Calculated properties

amorphous InGaZnO4 of low density (5.53 g/cm³), O atom (of those within 4 Å) whose 1s level changes most at an O vacancy holding two H (charge 0); LAK ΔSCF on r²SCAN geometries (remark: not checked against measurements; a learned potential made the glass; some sites aren't minima in HSE06; some sites include a lasting rearrangement of the glass); avg. ΔBE(O 1s) (8 sites, vs. mean O BE of the defect-free film) -0.35 eV; XPS binding-energy shift of O 1s from the oxygen average in the defect-free film (lowest value among 8 sites) -0.94 eV; XPS binding-energy shift of O 1s from the oxygen average in the defect-free film (highest value among 8 sites) 0.12 eV; dispersion (1 s.d.) of oxygen 1s core-level shifts among 8 sites 0.31 eV
low quartz (silica), H–Sn defect pair (H_i–Sn_Si), charge -1, atom: O with 1 H at 0.99 Å and 1 Si at 1.58 Å, 1.0 Å from the defect; PBEsol ΔSCF on r²SCAN geometries (remark: such values missed their lab check); O 1s core-electron binding energy shift (ΔCEBE) relative to the pristine lattice -1.99 eV
wurtzite beryllium oxide, H–H defect pair (H_i–H_i), charge 0, atom: O with 4 Be at 1.61 to 1.72 Å, 1.8 Å from the defect; PBEsol ΔSCF on r²SCAN geometries (remark: such values missed their lab check); O 1s core-electron binding energy shift (ΔCEBE) relative to the pristine lattice -0.27 eV
all-amorphous HfO2-on-In2O3 stack, O atom (bonded to 1 H at 0.97 Å and 2 In at 2.17 to 2.18 Å; bonded to the added H; 5.6 Å into the amorphous In2O3 from the interface) at an O vacancy with added 2 H (charge +4; 2.1 Å into the amorphous In2O3 from the interface) in a stack; r²SCAN ΔSCF on HSE06 geometries (remark: atoms' shifts narrowly missed their lab check; one small model of the interface; the passivant doesn't stay bonded at the defect); O 1s BE shift (reference: mean peak position inside the amorphous In2O3, defect absent) 2.52 eV
amorphous mixed oxide of indium, gallium and zinc in the atomic proportions 2:1:2, O atom (neighbours Zn at 1.94 Å (which has 4 O), Ga at 1.96 Å (5 O), Zn at 2.03 Å (6 O), Zn at 2.07 Å (5 O)), undefected host, quenched structure no. 3; r²SCAN ΔSCF (remark: not checked against measurements; a learned potential made the glass); ΔBE(O 1s) relative to the O mean in the defect-free film -0.17 eV
Al2O3(0001) (α phase, clean surface), O atom (bonded to H and C, and to Al of the surface) of intact adsorbed EtOH, θ = 0.73 nm⁻²; HSE06 ΔSCF on r²SCAN+rVV10 geometries (remark: not checked against measurements); core-level O 1s binding-energy shift (relative to O bonded to H and C in gaseous EtOH) 1.12 eV
structural model 2 of SiO2 on (001)-oriented Si, O atom (bonded to 1 H at 0.98 Å and 2 Si at 1.77 to 1.78 Å; bonded to the added H; 4.8 Å into the amorphous SiO2 from the interface) at interstitial H (charge +1; 5.4 Å into the amorphous SiO2 from the interface) in a stack; PBEsol ΔSCF on HSE06 geometries (remark: atoms' shifts narrowly missed their lab check; one small model of the interface; a final state kept from drawing electrons into an empty level); E_B(O 1s, with defect) − E_B(O 1s, same atom without defect) 3.82 eV; O 1s chemical shift due to initial-state effects, relative to the same atom in the defect-free system 3.64 eV; contribution of final-state screening to the oxygen 1s XPS shift compared with the same atom without the defect 0.18 eV
cuprite (copper(I) oxide), H–vacancy defect pair (H_i–Vac_O), charge -1, atom: O with 4 Cu at 1.82 to 1.89 Å, 2.5 Å from the defect; r²SCAN ΔSCF (remark: such values missed their lab check; less sure, as charge may have moved towards the hole); O 1s core-electron binding energy shift (ΔCEBE) relative to the pristine lattice -0.92 eV; core-hole screening component of the oxygen 1s XPS chemical shift vs. the defect-free crystal -0.13 eV
Ir(111)-(2×2) with 0.25 ML of O in fcc sites, O atom (in CO; bonded to C) of reacted CoCp(CO)2 (split into C6H5CoO (on Ir) and CO (on Ir)), θ = 0.98 nm⁻²; PBEsol ΔSCF on r²SCAN+rVV10 geometries (remark: not checked against measurements; other products may be lower); core-level O 1s binding-energy shift (relative to O bonded to C in gaseous CoCp(CO)2, after adding the adsorbate-free surface's work function) -1.06 eV
monoclinic HfO2 [P21/c], Si on Hf's site next to a vacancy of O, charge 0, on the O site with 3 Hf at 2.04 to 2.14 Å, atom: O with 1 Si at 1.70 Å and 2 Hf at 2.11 to 2.20 Å, 1.7 Å from the defect; HSE06 ΔSCF on r²SCAN geometries (remark: such values missed their lab check); ΔE_B(O 1s) relative to the same site in the perfect lattice 0.49 eV; O 1s core-level binding energy shift relative to the average over O sites in the perfect crystal 0.23 eV